Relaxed structures from a DFT study of interstitial Pt in Ga3AlP4 (P-43m)

They can include metastable forms and reference structures, such as a clean host or a free molecule. Learned potentials proposed many of the starting structures, and made any amorphous part.

A periodic cell (Al6Ga18P24Pt, charge -2), relaxed in r2SCAN with forces of up to 0.12 eV/Å left:
49
Lattice="-5.4595 -5.4595 5.4595 -5.4595 5.4595 5.4595 -5.4595 0 -10.9189" pbc="T T T"
Ga -8.151 -0.004 -8.179
P -9.546 -1.335 -6.817
P -6.817 1.367 -6.799
Ga -8.156 -2.683 -5.456
Al -5.435 0.008 -5.464
Ga -8.169 2.771 -5.456
Al -10.904 0.008 -5.43
P -12.304 -1.294 -4.054
P -6.794 -1.331 -4.073
P -4.03 1.318 -4.075
P -9.514 1.368 -4.106
P -9.644 -3.917 -3.967
Ga -10.807 2.878 -2.84
Ga -8.195 -0.005 -2.714
Ga -2.662 -0.016 -2.709
Ga -13.656 0.055 -2.675
Ga -10.989 -2.576 -2.6
Ga -5.383 2.602 -2.639
P -12.143 1.529 -1.475
P -4.059 -1.377 -1.359
P -9.497 4.168 -1.387
P -9.551 -1.297 -1.276
P -6.822 1.316 -1.31
Ga -8.179 -2.738 0.011
Al -16.275 0.045 0.009
Al -11.005 0.036 0.016
Al -5.441 -0.035 0.013
Pt -13.662 0.167 0.002
Ga -8.205 2.722 -0.018
P -1.335 -1.298 1.306
P -4.067 1.32 1.342
P -6.812 4.047 1.343
P -6.822 -1.376 1.382
P -9.57 1.368 1.367
P -12.179 -1.472 1.457
Ga -8.223 -0.014 2.732
Ga -13.604 0.05 2.681
Ga -5.507 2.607 2.668
Ga -10.889 2.741 2.738
Ga -5.457 -2.718 2.752
P -4.165 3.996 4.023
P -6.785 -4.087 4.121
P -9.536 -1.408 4.136
P -6.857 1.317 4.107
P -12.245 1.385 4.104
Ga -8.149 -2.733 5.503
Al -10.905 -0.004 5.472
Ga -8.166 2.723 5.476
P -9.566 1.388 6.839

A periodic cell (Al12Ga36P48Pt, charge +2), relaxed in r2SCAN with forces of up to 0.14 eV/Å left:
97
Lattice="5.4595 10.9189 5.4595 5.4595 5.4595 -10.9189 -5.4595 10.9189 -5.4595" pbc="T T T"
P 1.121 17.582 -14.832
Ga 2.726 10.912 -13.638
Ga 2.754 16.158 -13.571
P 4.099 12.264 -12.268
P 1.302 14.96 -12.215
P 4.059 17.738 -12.213
P 4.097 23.236 -12.24
Al 5.455 10.922 -10.873
Ga 2.749 13.619 -10.9
Al -0.028 16.408 -10.895
Ga 2.7 19.137 -10.861
Al 5.437 21.844 -10.889
P 1.369 12.251 -9.578
P -1.377 15.011 -9.557
P 4.088 15.022 -9.567
P 4.068 9.556 -9.543
P 6.821 12.304 -9.548
P 1.349 17.743 -9.533
P 6.822 17.745 -9.54
P 4.089 20.479 -9.523
P 6.82 23.202 -9.541
Ga 0.042 13.65 -8.263
Ga 2.706 5.476 -8.176
Ga -0.007 8.191 -8.184
Ga 2.715 10.919 -8.171
Ga 5.459 13.664 -8.185
Ga 2.738 16.382 -8.193
Ga 8.185 16.371 -8.185
Ga 5.452 19.1 -8.176
Ga 2.715 21.842 -8.178
Ga 5.43 24.545 -8.195
Ga 5.353 8.22 -8.104
Ga 8.164 10.998 -8.131
P -1.315 12.259 -6.92
P 1.384 14.979 -6.853
P 4.027 6.831 -6.765
P 1.332 9.571 -6.81
P 6.81 9.568 -6.802
P 4.104 12.283 -6.836
P 6.819 15.023 -6.818
P 4.088 17.732 -6.818
P 9.543 17.752 -6.829
P 1.356 20.471 -6.816
P 6.825 20.463 -6.828
P 4.082 23.192 -6.811
Ga -2.554 13.809 -5.76
Al 0.046 16.39 -5.56
Ga 2.764 13.644 -5.471
Ga 2.718 19.096 -5.471
Ga 8.177 19.103 -5.45
Al 5.451 21.814 -5.473
Ga 2.682 8.22 -5.429
Al -0.024 10.938 -5.434
Al 5.453 10.938 -5.44
Ga 8.171 13.667 -5.439
Al 5.454 16.378 -5.45
P 1.346 6.819 -4.102
P -1.346 9.49 -4.1
P 4.089 9.561 -4.093
P 1.406 12.271 -4.108
P 6.819 12.295 -4.08
P 4.092 15.011 -4.091
P 9.543 15.03 -4.069
P 1.341 17.717 -4.097
P 6.814 17.749 -4.092
P 4.085 20.449 -4.107
P -1.292 15.135 -4.011
Pt -2.361 13.091 -3.45
Ga 2.734 5.49 -2.766
Ga 0.176 13.696 -2.753
Ga 2.717 21.824 -2.781
Ga 0.011 8.15 -2.708
Ga 5.451 8.206 -2.727
Ga 2.75 10.911 -2.712
Ga 5.455 13.651 -2.721
Ga 2.73 16.373 -2.736
Ga -0.009 19.102 -2.736
P 1.334 4.138 -1.397
P 4.085 6.831 -1.375
P 1.37 9.544 -1.376
P 4.097 12.286 -1.357
P 6.818 15.013 -1.364
P 4.09 17.733 -1.372
P 1.387 20.457 -1.385
P 1.389 15.032 -1.3
Ga 2.733 8.193 0.008
Al 0.049 10.898 0.014
Al 5.451 10.914 0
Ga 2.751 13.63 0.031
Ga 8.183 13.652 -0.008
Al 5.449 16.369 -0.006
Ga 2.723 19.076 -0.008
P 4.092 9.554 1.368
P 6.817 12.286 1.352
P 4.095 15.018 1.374
Ga 5.452 13.632 2.711
Al 5.422 10.861 5.384

A periodic cell (Al12Ga36P48Pt), relaxed in r2SCAN:
97
Lattice="5.4595 10.9189 5.4595 5.4595 5.4595 -10.9189 -5.4595 10.9189 -5.4595" pbc="T T T"
P 1.161 17.819 -14.936
Ga 2.727 10.918 -13.646
Ga 2.687 16.375 -13.496
P 4.085 12.276 -12.264
P 1.327 14.972 -12.263
P 4.103 23.22 -12.269
P 4.098 17.759 -12.235
Al 5.435 5.469 -10.906
Ga 2.731 8.186 -10.915
Al -0.002 10.922 -10.914
Al 5.447 10.919 -10.905
Ga 2.725 13.639 -10.908
Al -0.01 16.386 -10.92
Al 5.461 16.384 -10.891
Ga 2.726 19.122 -10.886
P 6.815 12.29 -9.554
P -1.373 15.027 -9.559
P 4.086 15.013 -9.551
P 1.356 17.744 -9.553
P 6.815 23.186 -9.56
P 4.077 9.574 -9.549
P 1.347 12.3 -9.548
P 6.823 17.754 -9.546
P 4.095 20.484 -9.539
Ga 2.73 5.466 -8.189
Ga 2.715 10.933 -8.195
Ga 8.192 10.957 -8.171
Ga 5.452 13.649 -8.185
Ga 0.036 13.723 -8.192
Ga 2.734 16.387 -8.189
Ga 5.463 19.116 -8.18
Ga 2.723 21.843 -8.182
Ga 5.441 24.549 -8.211
Ga 5.403 8.29 -8.082
P 1.389 9.516 -6.864
P -1.294 12.258 -6.948
P 4.075 6.831 -6.8
P 6.839 9.601 -6.782
P 4.087 12.286 -6.822
P 1.379 15.044 -6.802
P 6.823 15.013 -6.831
P 4.1 17.742 -6.829
P 9.544 17.742 -6.831
P 1.36 20.473 -6.828
P 6.828 20.482 -6.815
P 4.091 23.201 -6.82
Al -0.004 5.458 -5.456
Al 0.084 10.875 -5.492
Ga 2.737 13.65 -5.453
Ga 8.178 13.647 -5.453
Ga -2.789 13.822 -5.457
Al 5.46 16.372 -5.466
Ga 2.728 19.098 -5.472
Ga 2.714 8.185 -5.444
Al 5.447 10.941 -5.434
Al 0.003 16.408 -5.45
Pt -2.305 11.486 -4.927
P 1.35 6.831 -4.089
P -1.299 9.441 -4.108
P 4.083 9.559 -4.091
P 1.378 12.278 -4.104
P 6.815 12.297 -4.08
P 4.097 15.017 -4.097
P 9.537 15.009 -4.096
P -1.362 15.067 -4.077
P 6.823 17.736 -4.106
P 1.364 17.759 -4.088
P 4.096 20.452 -4.123
Ga -0.023 13.623 -2.754
Ga 2.739 21.829 -2.78
Ga 2.731 5.477 -2.747
Ga 0.037 8.171 -2.653
Ga 5.452 8.194 -2.731
Ga 2.733 10.929 -2.725
Ga 5.455 13.659 -2.717
Ga 2.719 16.365 -2.74
Ga 0.009 19.126 -2.714
Ga 5.45 19.089 -2.745
P 1.322 4.13 -1.417
P 4.09 6.831 -1.366
P 4.094 12.289 -1.358
P 1.344 15 -1.383
P 6.827 15.024 -1.36
P 4.094 17.714 -1.385
P 1.38 20.489 -1.353
P 1.377 9.574 -1.338
Ga 2.735 8.19 0.012
Al 5.452 10.914 -0.006
Ga 8.188 13.65 -0.002
Ga 2.718 13.651 -0.006
Al -0.004 16.366 -0.005
Ga 2.741 19.064 -0.007
P 6.812 12.285 1.345
P 4.095 9.557 1.369
P 4.082 15.018 1.357
Ga 2.727 10.922 2.727
Ga 5.438 13.631 2.709

A periodic cell (Al12Ga36P48Pt, charge -2), relaxed in r2SCAN with forces of up to 0.15 eV/Å left:
97
Lattice="5.4595 10.9189 5.4595 5.4595 5.4595 -10.9189 -5.4595 10.9189 -5.4595" pbc="T T T"
Ga 2.72 16.366 -13.653
Ga 2.754 10.958 -13.581
Ga -0.004 13.667 -13.632
P 1.373 15.01 -12.269
P 4.061 17.721 -12.289
P 4.115 12.318 -12.218
Ga 2.732 8.189 -10.917
Al -0.003 10.933 -10.894
Ga 2.762 13.682 -10.879
Al 0.011 16.364 -10.915
Ga 2.731 19.094 -10.928
P 4.113 9.551 -9.56
P 1.377 12.295 -9.55
P -1.368 15.006 -9.559
P 4.151 15.041 -9.572
P 1.388 17.716 -9.557
P 6.807 17.792 -9.464
P 4.088 20.456 -9.544
P 6.834 23.237 -9.498
Ga 5.481 8.177 -8.204
Ga 2.738 10.908 -8.198
Ga 0.005 13.642 -8.19
Ga 5.486 13.642 -8.211
Ga 2.775 16.365 -8.196
Ga 8.174 16.397 -8.198
Ga 0.033 19.075 -8.199
Ga 2.731 21.832 -8.206
Ga 5.452 19.127 -8.138
P 4.12 6.786 -6.859
P 1.377 9.522 -6.855
P 6.858 9.546 -6.856
P 4.122 12.269 -6.851
P -1.364 12.273 -6.836
P 1.387 15.005 -6.843
P 6.839 15 -6.836
P 4.093 17.738 -6.8
P 9.557 17.736 -6.812
P 1.378 20.466 -6.844
P 6.822 20.504 -6.779
P 4.092 23.199 -6.824
Ga 2.763 8.149 -5.509
Al 0.009 10.883 -5.499
Al 5.507 10.911 -5.5
Ga 2.747 13.621 -5.491
Ga 8.214 13.628 -5.496
Ga -2.709 13.659 -5.466
Al 0.024 16.361 -5.472
Al 5.472 16.353 -5.48
Ga 2.726 19.114 -5.48
Al -0.005 5.462 -5.44
Ga -2.731 8.18 -5.448
P 4.177 9.469 -4.2
P 1.404 12.212 -4.174
P 1.398 6.833 -4.129
P -1.347 9.543 -4.094
P -4.084 12.277 -4.119
P 6.852 12.285 -4.13
P -1.328 14.983 -4.119
P 4.111 14.995 -4.122
P 9.549 15.009 -4.102
P 6.822 17.729 -4.111
P 1.36 17.777 -4.132
P 4.093 20.468 -4.096
Ga 2.803 10.787 -2.844
Ga 0.032 13.543 -2.755
Ga 5.484 13.627 -2.759
Ga 2.753 16.413 -2.798
Ga -0.004 2.733 -2.704
Ga 2.733 5.46 -2.737
Ga 0.021 8.152 -2.725
Ga -2.651 16.363 -2.725
Ga 8.181 16.358 -2.742
Ga -0.007 19.089 -2.716
Ga 5.453 19.083 -2.739
Ga 2.723 21.835 -2.742
P 1.25 15.173 -1.575
P 4.196 12.153 -1.505
P 1.389 4.089 -1.36
P 4.117 6.811 -1.374
P 1.397 9.511 -1.398
P 6.81 15.01 -1.367
P 4.091 17.736 -1.366
P 1.369 20.47 -1.368
P -1.307 17.708 -1.313
Ga 1.94 12.688 -0.953
Al 0.032 5.458 0.008
Ga 2.743 8.168 -0.013
Al 5.464 10.891 -0.015
Al 0.093 10.979 -0.036
Ga 8.178 13.64 -0.005
Al 0 21.827 -0.002
Al 0.111 16.306 0.075
Pt 2.251 14.649 0.425
P 1.408 6.804 1.376
P 4.09 9.552 1.365
P 6.806 12.283 1.361
P 4.211 15.146 1.517

A periodic cell (Al12Ga36P48Pt, charge -1, atomic moments summing to 0.3 μB), relaxed in r2SCAN:
97
Lattice="5.4595 10.9189 5.4595 5.4595 5.4595 -10.9189 -5.4595 10.9189 -5.4595" pbc="T T T"
Ga -0.014 13.674 -13.659
Ga 2.725 16.391 -13.644
P 1.358 15.029 -12.287
P 4.087 17.756 -12.278
P 4.098 23.194 -12.272
Ga 2.875 8.461 -10.999
Al -0.009 10.961 -10.92
Ga -2.714 13.645 -10.917
Ga 2.725 13.664 -10.924
Al 0.004 16.388 -10.916
Ga 2.737 19.118 -10.905
Al 5.458 21.832 -10.908
P 1.362 12.309 -9.552
P -1.359 15.027 -9.554
P 4.087 15.029 -9.561
P 1.363 17.754 -9.557
P 4.147 9.632 -9.495
P 4.116 20.464 -9.53
Ga 5.475 8.179 -8.167
Ga -0.044 8.278 -8.155
Ga -2.739 10.935 -8.18
Ga 8.191 10.924 -8.186
Ga 2.711 10.956 -8.159
Ga 5.431 13.621 -8.219
Ga -0.001 13.663 -8.178
Ga 2.727 16.391 -8.183
Ga 2.741 21.835 -8.18
Ga 2.7 5.448 -8.122
Ga 5.49 19.087 -8.143
P 6.817 20.573 -6.854
P 4.093 6.836 -6.807
P 1.361 9.591 -6.801
P 6.83 9.567 -6.813
P -1.37 12.3 -6.817
P 4.082 12.295 -6.802
P 6.79 14.941 -6.833
P 1.365 15.024 -6.817
P 4.079 17.741 -6.805
P 1.367 20.485 -6.826
P 4.095 23.228 -6.832
Pt 7.76 17.102 -5.873
Al 0.002 5.49 -5.477
Ga -2.736 8.202 -5.457
Ga 2.729 8.204 -5.456
Al -5.444 10.934 -5.474
Al 5.462 10.928 -5.453
Ga 8.184 13.629 -5.458
Ga -2.734 13.662 -5.464
Al 0.005 16.387 -5.457
Ga 2.723 19.114 -5.462
Al -0.013 10.935 -5.444
Ga 2.705 13.637 -5.443
Al 5.387 16.332 -5.425
P 1.364 6.843 -4.1
P -1.371 9.566 -4.088
P 4.094 9.572 -4.093
P -4.094 12.297 -4.096
P 1.342 12.288 -4.079
P 6.827 12.277 -4.082
P -1.367 15.028 -4.1
P 4.056 14.974 -4.064
P 9.533 15.047 -4.103
P 1.368 17.75 -4.093
P 4.076 20.514 -4.113
P 6.663 17.663 -3.901
Ga 0.067 2.836 -2.831
Ga -2.74 5.525 -2.763
Ga 2.746 5.489 -2.734
Ga 0.004 8.199 -2.728
Ga 5.468 8.202 -2.732
Ga 2.724 10.926 -2.724
Ga 5.465 13.634 -2.711
Ga -0.009 13.659 -2.72
Ga 2.732 16.389 -2.716
Ga 0.009 19.097 -2.711
P 1.386 4.136 -1.376
P -1.365 6.844 -1.364
P 4.111 6.838 -1.369
P 1.365 9.563 -1.362
P 4.09 12.28 -1.351
P 1.358 15.027 -1.361
P 4.08 17.777 -1.354
P 1.372 20.477 -1.364
P 6.813 14.991 -1.322
Al 0.026 5.49 -0.014
Ga 2.737 8.187 -0.013
Al -0.005 10.927 -0.009
Al 5.471 10.924 0.003
Ga 2.725 13.656 -0.012
P 4.118 9.531 1.348
P 1.355 12.297 1.339
P 6.847 12.296 1.342
P 4.074 15.068 1.327
P 1.343 17.783 1.344
P 1.379 6.834 1.351
Ga 2.735 10.903 2.643
P 4.292 12.314 3.964

A periodic cell (Al12Ga36P48Pt, charge +1, atomic moments summing to 0.6 μB), relaxed in r2SCAN:
97
Lattice="5.4595 10.9189 5.4595 5.4595 5.4595 -10.9189 -5.4595 10.9189 -5.4595" pbc="T T T"
P 1.311 17.767 -15.035
Ga 2.529 16.294 -13.695
P 4.103 12.262 -12.271
P 1.331 14.959 -12.233
P 3.922 17.628 -11.98
Al 5.465 10.901 -10.908
Ga 2.758 13.618 -10.895
Al -0.009 16.394 -10.905
Ga 2.645 19.223 -10.861
Al 5.45 21.863 -10.905
Al 5.482 16.319 -10.836
P 4.075 9.562 -9.555
P 1.36 12.275 -9.556
P 6.81 12.291 -9.556
P -1.37 15.024 -9.555
P 4.094 14.97 -9.504
P 6.827 17.745 -9.541
P 1.348 17.762 -9.537
P 4.095 20.508 -9.524
Ga 5.426 8.202 -8.183
Ga 2.721 10.921 -8.183
Ga 8.183 10.966 -8.179
Ga 5.464 13.627 -8.156
Ga 0 13.655 -8.216
Ga 2.739 16.394 -8.201
Ga 8.188 16.378 -8.18
Ga 5.459 19.108 -8.18
Ga 2.715 21.858 -8.165
Ga 5.433 24.55 -8.186
P -1.361 12.293 -6.852
P 1.336 15.051 -6.857
P 4.094 6.821 -6.823
P 1.376 9.525 -6.834
P 6.796 9.596 -6.848
P 4.08 12.278 -6.807
P 6.827 15.01 -6.818
P 4.095 17.744 -6.821
P 9.544 17.752 -6.833
P 1.362 20.477 -6.817
P 6.82 20.485 -6.829
P 4.083 23.206 -6.807
Ga 2.724 2.745 -5.459
Al 0.002 5.457 -5.455
Al 0.009 10.912 -5.542
Ga -2.708 13.635 -5.452
Ga 2.748 13.744 -5.533
Al 0.002 16.436 -5.492
Al 5.468 16.382 -5.464
Al 10.887 16.386 -5.475
Ga 2.735 19.114 -5.461
Ga 8.181 19.11 -5.467
Al 5.454 21.836 -5.46
Ga 2.739 8.179 -5.448
Al 5.448 10.931 -5.444
Ga 8.186 13.649 -5.448
P 1.476 12.236 -4.169
P 1.378 6.809 -4.096
P -1.357 9.495 -4.099
P 4.114 9.54 -4.095
P 6.816 12.29 -4.09
P 4.093 15.027 -4.095
P 9.552 15.018 -4.092
P -1.384 15.103 -4.136
P 6.824 17.744 -4.104
P 1.369 17.753 -4.097
P 4.094 20.476 -4.095
Pt -0.566 11.644 -3.03
Ga 0.168 13.93 -2.87
Ga 2.726 21.849 -2.75
Ga 0.003 2.731 -2.724
Ga -2.724 5.457 -2.731
Ga 2.733 5.453 -2.72
Ga 0.018 8.14 -2.714
Ga 5.455 8.196 -2.713
Ga 2.787 10.898 -2.713
Ga 5.46 13.654 -2.729
Ga 2.758 16.415 -2.734
Ga 8.184 16.381 -2.73
Ga -0.003 19.114 -2.739
Ga 5.465 19.107 -2.744
P 1.376 4.086 -1.354
P 4.084 6.844 -1.375
P 1.368 9.55 -1.364
P 4.117 12.282 -1.357
P 6.817 15.023 -1.37
P -1.357 17.76 -1.358
P 4.114 17.755 -1.364
P 1.347 20.502 -1.386
P 1.419 15.061 -1.319
Ga 2.691 19.105 -0.063
Ga 2.731 8.189 0.009
Al 5.469 10.917 0.014
Ga 2.754 13.622 0.016
P 4.089 9.562 1.367
P 6.822 12.299 1.359
P 4.098 15.014 1.365
P 1.373 17.761 1.369

A periodic cell (Al12Ga36P48Pt, charge +2), relaxed in r2SCAN with forces of up to 0.12 eV/Å left:
97
Lattice="5.4595 10.9189 5.4595 5.4595 5.4595 -10.9189 -5.4595 10.9189 -5.4595" pbc="T T T"
P 4.169 17.864 -12.198
P 1.107 14.805 -12.116
Pt 3.052 15.836 -11.605
Ga 2.768 13.414 -10.86
Ga 2.707 19.191 -10.866
Al -0.069 16.396 -10.845
P 4.107 9.529 -9.551
P 1.315 12.224 -9.484
P -1.415 15.011 -9.508
P 4.065 15.005 -9.491
P 6.835 17.74 -9.506
P 1.363 17.753 -9.534
P 4.097 20.503 -9.51
Ga 5.417 24.482 -8.285
Ga 5.461 8.19 -8.151
Ga 2.76 10.88 -8.176
Ga 5.524 13.611 -8.174
Ga -0.019 13.675 -8.168
Ga 8.207 16.363 -8.16
Ga 5.445 19.103 -8.167
Ga 2.707 21.844 -8.166
Ga 2.717 16.404 -8.131
P 4.092 6.813 -6.818
P 1.382 9.514 -6.847
P 6.822 9.574 -6.823
P -1.363 12.272 -6.827
P 4.096 12.282 -6.837
P 1.357 15.009 -6.805
P 6.831 15.006 -6.811
P 4.101 17.744 -6.789
P 1.359 20.47 -6.807
P 6.828 20.457 -6.813
P 4.086 23.199 -6.805
Ga 2.716 2.734 -5.451
Al 0.043 10.904 -5.524
Al 5.461 10.925 -5.451
Ga 2.745 13.65 -5.468
Ga 8.188 13.63 -5.455
Ga -2.718 13.668 -5.501
Al -0.002 16.394 -5.464
Ga 8.192 19.087 -5.451
Al 5.447 21.81 -5.465
Ga 2.732 8.172 -5.446
Al 5.462 16.359 -5.445
Ga 2.723 19.105 -5.448
P -1.317 9.52 -4.174
P 1.343 6.823 -4.09
P 4.099 9.548 -4.104
P 1.391 12.244 -4.129
P -4.114 12.321 -4.123
P 6.82 12.283 -4.088
P -1.376 15.019 -4.114
P 4.091 14.998 -4.09
P 9.544 15.014 -4.106
P 1.358 17.737 -4.087
P 6.83 17.723 -4.096
P 4.092 20.458 -4.085
Ga -2.542 11.087 -3.007
Ga 0.062 13.668 -2.847
Ga 2.7 5.482 -2.706
Ga -0.001 8.192 -2.717
Ga 5.456 8.197 -2.717
Ga 2.758 10.908 -2.736
Ga 5.46 13.642 -2.722
Ga -2.72 16.381 -2.723
Ga 2.724 16.363 -2.743
Ga 8.188 16.366 -2.721
Ga -0.006 19.102 -2.732
Ga 5.458 19.081 -2.742
Ga 2.732 21.833 -2.737
P 1.358 4.082 -1.378
P -1.335 6.749 -1.385
P 4.091 6.829 -1.363
P 1.394 9.537 -1.375
P 4.099 12.27 -1.364
P 1.352 14.977 -1.369
P 6.822 15.011 -1.363
P -1.359 17.738 -1.361
P 4.094 17.712 -1.372
P 1.365 20.468 -1.379
Al 0.02 5.416 0.012
Ga 2.75 8.185 0.011
Al 0.112 10.927 -0.009
Al 5.458 10.912 0.01
Ga 2.728 13.619 -0.007
Al -0.008 16.356 -0.011
Al 5.455 16.36 0.005
Ga 2.721 19.089 -0.049
Al 0.006 21.812 -0.013
P 1.38 6.806 1.348
P 1.392 17.707 1.334
P 4.093 9.555 1.373
P 6.826 12.274 1.365
P 4.091 14.981 1.357
Ga 5.458 13.626 2.727
Ga 2.726 16.328 2.716
P 4.107 12.276 4.108

A periodic cell (Al12Ga36P48Pt), relaxed in r2SCAN with forces of up to 0.17 eV/Å left:
97
Lattice="5.4595 10.9189 5.4595 5.4595 5.4595 -10.9189 -5.4595 10.9189 -5.4595" pbc="T T T"
Ga 2.648 10.984 -13.628
Ga -0.009 13.669 -13.648
P 4.078 12.292 -12.278
P 1.365 15.024 -12.284
Ga 2.731 8.211 -10.929
Al -0.004 10.926 -10.905
Al 5.452 10.926 -10.921
Ga -2.676 13.678 -10.914
Ga 2.724 13.657 -10.911
Al -0.004 16.386 -10.929
Al 5.452 16.379 -10.919
Ga 2.727 19.115 -10.924
Al 5.439 21.847 -10.927
P 4.094 9.564 -9.554
P 6.812 12.299 -9.564
P 4.086 15.024 -9.552
P 1.353 17.759 -9.57
P 4.092 20.477 -9.559
P 6.795 23.237 -9.581
P 1.363 12.292 -9.549
P -1.338 15.034 -9.532
P 6.802 17.724 -9.518
Ga -0.01 8.211 -8.192
Ga 5.466 8.197 -8.195
Ga 2.729 10.923 -8.189
Ga 0.005 13.654 -8.18
Ga 5.454 13.655 -8.192
Ga 2.716 16.391 -8.199
Ga 5.445 19.115 -8.18
Ga 2.744 21.831 -8.17
P 4.098 6.833 -6.845
P 1.363 9.562 -6.828
P 6.827 9.564 -6.837
P -1.375 12.29 -6.834
P 4.095 12.291 -6.825
P 1.359 15.03 -6.83
P 6.819 15.018 -6.827
P 9.555 17.746 -6.808
P 4.078 17.75 -6.832
P 1.368 20.472 -6.825
P 6.802 20.486 -6.82
P 4.111 23.206 -6.824
Ga -2.731 8.212 -5.47
Ga 2.732 8.182 -5.476
Al -5.445 10.926 -5.463
Al -0.021 10.92 -5.48
Al 5.457 10.915 -5.472
Ga -2.722 13.654 -5.455
Ga 2.722 13.66 -5.48
Ga 8.199 13.655 -5.476
Al 0.007 16.389 -5.452
Al 5.45 16.389 -5.484
Ga 2.726 19.109 -5.457
Al 0.029 5.539 -5.43
P 1.391 6.855 -4.066
P 4.09 9.548 -4.121
P -1.368 9.561 -4.096
P -4.088 12.291 -4.096
P 1.326 12.308 -4.134
P 6.862 12.259 -4.123
P -1.367 15.028 -4.101
P 4.083 15.029 -4.131
P 9.56 15.024 -4.119
P 1.377 17.741 -4.083
P 6.798 17.778 -4.129
P 4.083 20.487 -4.098
Ga 5.458 13.609 -2.872
Ga 2.629 10.865 -2.829
Ga 8.209 16.444 -2.82
Ga 0.003 2.756 -2.681
Ga 2.742 5.466 -2.717
Ga -0.016 8.183 -2.724
Ga 5.455 8.199 -2.732
Ga -2.729 10.923 -2.729
Ga -0.018 13.659 -2.734
Ga 2.752 16.374 -2.708
Ga 0.004 19.108 -2.731
Ga 2.715 21.856 -2.745
P 4.103 6.838 -1.357
P 1.338 9.548 -1.368
P 4.007 12.111 -1.435
P -1.364 12.29 -1.363
P 1.336 15.028 -1.373
P 6.963 15.104 -1.364
P -1.369 17.748 -1.379
P 4.102 17.77 -1.359
P 1.363 20.487 -1.377
P 1.384 4.113 -1.341
Pt 5.017 14.038 -0.485
Ga 2.728 8.199 -0.003
Al 5.443 10.909 -0.015
Ga 2.608 13.625 0.011
P 6.808 12.318 1.346
P 4.095 9.552 1.371
P 4.086 15.089 1.486
Ga 2.723 5.471 2.716
Ga 2.747 10.913 2.744

A periodic cell (Al6Ga18P24Pt), relaxed in r2SCAN with forces of up to 0.15 eV/Å left:
49
Lattice="-5.4595 -5.4595 5.4595 -5.4595 5.4595 5.4595 -5.4595 0 -10.9189" pbc="T T T"
Ga -8.179 0.001 -8.18
P -6.827 1.366 -6.8
P -9.559 4.083 -6.803
Ga -8.284 -2.852 -5.528
Al -10.896 -0.025 -5.445
Al -5.497 -0.016 -5.421
Ga -8.192 2.728 -5.445
P -6.94 -1.456 -4.213
P -9.587 -4.141 -4.064
P -12.274 -1.382 -4.089
P -9.562 1.373 -4.087
P -12.28 4.074 -4.064
Ga -10.927 -2.742 -2.711
Ga -13.644 -0.047 -2.718
Ga -8.226 -0.016 -2.738
Ga -2.672 -0.002 -2.684
Ga -10.911 2.73 -2.701
Pt -5.598 -0.293 -2.571
P -9.56 -1.378 -1.355
P -12.274 1.327 -1.382
P -6.875 1.444 -1.311
P -9.573 4.111 -1.339
P -3.938 -1.405 -1.243
Ga -8.181 -2.732 -0.01
Al -10.921 -0.013 0.008
Al -5.448 0 0.009
Ga -8.25 2.777 0.071
P -9.538 -4.093 1.386
P -12.29 -1.363 1.371
P -6.819 -1.374 1.353
P -9.553 1.336 1.384
P -4.088 1.364 1.373
P -6.809 4.091 1.385
Ga -5.46 -2.721 2.724
Ga -13.649 -0.019 2.749
Ga -8.165 -0.018 2.735
Ga -10.93 2.652 2.737
Ga -5.445 2.719 2.741
Ga -10.919 -2.698 2.753
P -6.797 -4.07 4.119
P -9.532 -1.358 4.108
P -4.095 -1.371 4.077
P -12.292 1.342 4.12
P -6.785 1.325 4.095
Ga -8.187 -2.734 5.472
Al -10.913 -0.018 5.469
Ga -8.122 2.605 5.545
Al -5.479 5.433 5.473
P -9.566 1.319 6.867
